When VFe in No. 123 is calculated with DFT-r2SCAN (remark: doubtful: the cell is unstable against strain in DFT), the elastic stiffness c11 is 373.3 GPa, the elastic stiffness c12 is 49.08 GPa, the elastic stiffness c13 is 90.47 GPa, the elastic stiffness c33 is 294.4 GPa and the elastic stiffness c44 is 61.90 GPa.

We ran DFT-PBEsol on Mg<sub>4</sub>Sn<sub>3</sub>S<sub>7</sub> in No. 44 (at 0.5 GPa) and found that its theoretical direct band gap is 0.641 eV.

When HgSiSe in No. 11 is calculated with DFT-PBEsol (remark: doubtful), the refractive index at 589 nm is 2.822 and the k (589 nm) is 4.474.

We ran DFT-HSE06 on PbNbNO<sub>2</sub> in No. 123 (at 12 GPa) and found that its theoretical direct band gap is 0.504 eV.